rev-vdW-DF2 run on solid Hf(C13H14)(OMe)(Me) (C13H14 has SMILES CC(C)(c1ccc[cH-]1)c1ccc[cH-]1), molecular crystal, space group P21/c, Z = 4 in the primitive cell, hypothetical structure based on the Zr analogue finished: Hf-O bond length (avg.) = 1.929 Å, Hf-C bond length (avg.) = 2.490 Å, shortest intermolecular H···H distance = 2.05 Å, shortest non-bonded C...H distance between molecules = 2.70 Å, shortest non-bonded O...H distance between molecules = 2.51 Å